First-principles data

compound & system & method & remark & result \\
\hline
clean ZrN(100) & ordered monolayer of the phosphonic acid C6H7O3P (R-PO(OH)2 → RPO3H* + ½ H2, R = phenyl) & BEEF-vdW on rev-vdW-DF2 geometries & not checked against measurements; a small difference, which magnifies errors & reaction energy ΔE$_{r}$ per molecule inserted into the monolayer (from 3.18 to 3.82 molecules/nm², negative if downhill) -3.5 eV; reaction energy ΔE$_{r}$ per molecule inserted into the monolayer (from 3.82 to 4.77 molecules/nm², negative if downhill) -2.5 eV \\
bare Ni(111) & ordered monolayer of the phosphonic acid C12H11O3P (R-PO(OH)2 → RPO3H* + ½ H2, R = biphenyl-4-yl) & r2SCAN+rVV10 on rev-vdW-DF2 geometries & not checked against measurements; a small difference, which magnifies errors & reaction energy ΔE$_{r}$ per molecule inserted into the monolayer (from 3.21 to 3.85 molecules/nm², negative if downhill) -3.1 eV; reaction energy ΔE$_{r}$ per molecule inserted into the monolayer (from 3.85 to 4.81 molecules/nm², negative if downhill) -2.0 eV \\
clean rutile TiO$_{2}$(110) slab & ordered monolayer of the phosphonic acid C12H11O3P (R-PO(OH)2 → RPO3H* + H*, R = biphenyl-4-yl, H* on a surface anion) & rev-vdW-DF2 & not checked against measurements; sensitive to the slab's thickness; a small difference, which magnifies errors; at one density or more, not every molecule is bonded to the surface; at one density or more, protons moved, so the layer isn't quite the equation's product & reaction energy ΔE$_{r}$ per molecule inserted into the monolayer (from 3.49 to 5.23 molecules/nm², negative if downhill) -1.0 eV \\
bare Al(111) & ordered monolayer of the thiol C12H23F3S (R-SH → RS* + ½ H2, R = 12,12,12-trifluorododecyl) & r2SCAN+rVV10 on rev-vdW-DF2 geometries & not checked against measurements; a thicker slab binds a little more weakly; a small difference, which magnifies errors & reaction energy ΔE$_{r}$ per molecule inserted into the monolayer (from 3.63 to 4.15 molecules/nm², negative if downhill) -1.4 eV; reaction energy ΔE$_{r}$ per molecule inserted into the monolayer (from 4.15 to 4.84 molecules/nm², negative if downhill) -1.8 eV \\